InCu₇O₄ (C2/m), under uniaxial strain of +0.5% in the [001] direction by HSE06+D4 -> computed band gap 1.3 eV
ordered Sc₀.₈₇₅In₀.₁₂₅N (C2/m), +1% (010) biaxial strain, out-of-plane dimension fixed by r2SCAN+D3(BJ)-ATM -> computed band gap 0.8 eV
ordered Al₀.₂₅Ga₀.₇₅Sb (P-43m), under uniaxial strain of -2.4% in the [111] direction by DFT-r2SCAN -> computed band gap 0.3 eV
ordered Ga₀.₅Al₀.₅Sb₀.₂₅P₀.₂₅As₀.₅ (Ama2) by PBE0@PBE -> computed band gap 2.1 eV